DFT results

Task: estimate the ωB97M-V/SMD//B3LYP-D4 with no outer waters result for aqueous [Ni(C2H3N3)2(H2O)4]²⁺ (octahedral, triplet, ligand bound by 2 ring N, protonated at ring N ×2; ligand, in any protonation state: 1,2,4-triazole).
Answer: HOMO eigenvalue -10.458 eV, energy of the lowest unoccupied molecular orbital (which may be diffuse) 0.502 eV, solvation free energy (continuum model) -778.4 kJ/mol and electric dipole moment with respect to the center of mass 5.61 D

Q: What does ωB97M-V/SMD//B3LYP-D4 with no outer waters give for [Al(C<sub>4</sub>H<sub>3</sub>O<sub>6</sub>)(H<sub>2</sub>O)<sub>3</sub>] in water (octahedral, singlet, ligand bound by 1 alcohol O and 2 carboxyl O, protonated at alcohol O; ligand, in any protonation state: L-tartrate)?
A: The HOMO eigenvalue is -9.451 eV, the energy of the lowest unoccupied molecular orbital (which may be diffuse) is 0.533 eV, the solvation free energy (continuum model) is -306.6 kJ/mol and the dipole magnitude is 24.23 D.

Q: What does ωB97M-V/SMD//B3LYP-D4 with no outer waters give for [AlF<sub>2</sub>(H<sub>2</sub>O)<sub>4</sub>]+ in aqueous media (octahedral, singlet)?
A: The HOMO eigenvalue is -12.440 eV, the energy of the lowest unoccupied molecular orbital (which may be diffuse) is 0.395 eV, the solvation free energy (continuum model) is -337.4 kJ/mol and the electric dipole moment with respect to the center of mass is 2.98 D.

Task: estimate the ωB97M-V/SMD//B3LYP-D4 with no outer waters result for aqueous [Ru(C2H6NO)(H2O)4]²⁺ (octahedral, doublet, ligand bound by 1 alcohol O and 1 amine N; ligand, in any protonation state: ethanolamine).
Answer: HOMO eigenvalue -9.405 eV, energy of the lowest unoccupied molecular orbital (which may be diffuse) -0.672 eV, solvation free energy (continuum model) -924.6 kJ/mol and electric dipole moment with respect to the center of mass 11.48 D

Q: What does ωB97M-V/SMD//B3LYP-D4 with no outer waters give for Ru(NH<sub>3</sub>)<sub>6</sub>²⁺ (aq) (octahedral, singlet)?
A: The HOMO eigenvalue is -7.394 eV, the energy of the lowest unoccupied molecular orbital (which may be diffuse) is 0.695 eV, the solvation free energy (continuum model) is -780.0 kJ/mol and the electric dipole moment with respect to the center of mass is 0.16 D.

Task: estimate the ωB97M-V/SMD//B3LYP-D4 with no outer waters result for aqueous [Zr(C2O4)(H2O)6]²⁺ (dodecahedral, singlet, ligand bound by 2 carboxyl O; ligand, in any protonation state: oxalate).
Answer: HOMO eigenvalue -10.387 eV, energy of the lowest unoccupied molecular orbital (which may be diffuse) 0.025 eV, solvation free energy (continuum model) -1147.2 kJ/mol and electric dipole moment with respect to the center of mass 30.81 D

Task: estimate the ωB97M-V/SMD//B3LYP-D4 with no outer waters result for aqueous [Ir(NH3)5(H2O)]³⁺ (octahedral, singlet).
Answer: HOMO eigenvalue -10.160 eV, energy of the lowest unoccupied molecular orbital (which may be diffuse) 0.521 eV, solvation free energy (continuum model) -1824.8 kJ/mol and electric dipole moment with respect to the center of mass 2.10 D

Task: estimate the ωB97M-V/SMD//B3LYP-D4 with no outer waters result for the aqueous [Ru(OH)<sub>5</sub>(H<sub>2</sub>O)]⁻ ion (octahedral, triplet).
Answer: HOMO eigenvalue -8.943 eV, energy of the lowest unoccupied molecular orbital (which may be diffuse) -0.249 eV, solvation free energy (continuum model) -383.1 kJ/mol and electric dipole moment with respect to the center of mass 10.72 D

Q: What does ωB97M-V/SMD//B3LYP-D4 with no outer waters give for [Sn(C<sub>6</sub>H<sub>4</sub>O<sub>2</sub>)(H<sub>2</sub>O)<sub>2</sub>] in water (distorted seesaw, singlet, ligand bound by 2 phenolic O; ligand, in any protonation state: catecholate)?
A: The HOMO eigenvalue is -7.614 eV, the energy of the lowest unoccupied molecular orbital (which may be diffuse) is 0.785 eV, the solvation free energy (continuum model) is -101.3 kJ/mol and the dipole magnitude is 6.64 D.

Q: What does ωB97M-V/SMD//B3LYP-D4 with no outer waters give for the aqueous species Mn(NH<sub>3</sub>)<sub>6</sub>³⁺ (octahedral, quintet)?
A: The HOMO eigenvalue is -9.705 eV, the energy of the lowest unoccupied molecular orbital (which may be diffuse) is -1.631 eV, the solvation free energy (continuum model) is -1794.3 kJ/mol and the electric dipole moment with respect to the center of mass is 0.16 D.

Task: estimate the ωB97M-V/SMD//B3LYP-D4 with no outer waters result for [Ga(HO<sub>2</sub>)(OH)(H<sub>2</sub>O)<sub>4</sub>]+ in aqueous media (octahedral, singlet, ligand bound by 1 O, protonated at O; ligand, in any protonation state: peroxide).
Answer: HOMO eigenvalue -10.048 eV, energy of the lowest unoccupied molecular orbital (which may be diffuse) 0.383 eV, solvation free energy (continuum model) -360.2 kJ/mol and electric dipole moment with respect to the center of mass 1.72 D

Q: What does ωB97M-V/SMD//B3LYP-D4 with no outer waters give for [Hf(C<sub>6</sub>H<sub>4</sub>O<sub>2</sub>)(OH)<sub>2</sub>(H<sub>2</sub>O)<sub>2</sub>] in water (distorted octahedral, singlet, ligand bound by 2 phenolic O; ligand, in any protonation state: catecholate)?
A: The HOMO eigenvalue is -7.671 eV, the energy of the lowest unoccupied molecular orbital (which may be diffuse) is 0.603 eV, the solvation free energy (continuum model) is -200.7 kJ/mol and the dipole magnitude is 14.54 D.

Task: estimate the ωB97M-V/SMD//B3LYP-D4 with no outer waters result for [Ti(C<sub>5</sub>HF<sub>6</sub>O<sub>2</sub>)(OH)<sub>3</sub>(H<sub>2</sub>O)] in water (distorted octahedral, singlet, ligand bound by 2 carbonyl O; ligand, in any protonation state: hexafluoroacetylacetonate).
Answer: HOMO eigenvalue -9.735 eV, energy of the lowest unoccupied molecular orbital (which may be diffuse) -0.642 eV, solvation free energy (continuum model) -87.8 kJ/mol and dipole magnitude 6.65 D

Task: estimate the ωB97M-V/SMD//B3LYP-D4 with no outer waters result for [Cu(OH)(H2O)5]+ (solvent: water) (octahedral, one unpaired electron).
Answer: HOMO eigenvalue -10.103 eV, energy of the lowest unoccupied molecular orbital (which may be diffuse) -0.353 eV, solvation free energy (continuum model) -352.3 kJ/mol and electric dipole moment with respect to the center of mass 8.16 D

Q: What does ωB97M-V/SMD//B3LYP-D4 with no outer waters give for aqueous [V(OH)3(H2O)3] (octahedral, triplet)?
A: The HOMO eigenvalue is -8.652 eV, the energy of the lowest unoccupied molecular orbital (which may be diffuse) is 0.578 eV, the solvation free energy (continuum model) is -208.8 kJ/mol and the dipole magnitude is 10.27 D.

Q: What does ωB97M-V/SMD//B3LYP-D4 with no outer waters give for [WO(OH)2(H2O)3]2+ (solvent: water) (S = 0 state in a distorted octahedral environment)?
A: The HOMO eigenvalue is -12.545 eV, the energy of the lowest unoccupied molecular orbital (which may be diffuse) is -0.963 eV, the solvation free energy (continuum model) is -1084.6 kJ/mol and the electric dipole moment with respect to the center of mass is 17.21 D.